Calculated properties

With HSE06-D3(BJ)//r2SCAN+rVV10, we obtain for the etch step (*N)2(*NH)Si(OH) + HF(g) → (*N)2SiF(OH)···*NH2 (HF adding across the Si-N back bond (to *NH), with a neighbouring group of the surface as the proton's relay) on β-Si3N4(0001) slab capped with 6.0 OH/nm² and 6.0 NH/nm² (1.50 nm² surface cell) (remark: one edge is a state of the slab's back; the surface is metastable, as it has a lower form) a calculated thin-slab bandgap (before the etch step, surface states included) of 5.02 eV, a pre-reaction highest occupied energy level of the slab with respect to vacuum of -7.26 eV, an energy of the lowest unoccupied state of the initial slab, referenced to vacuum of -2.24 eV and a calculated E_gap (thin slab, incl. surface states, products adsorbed) of 5.02 eV.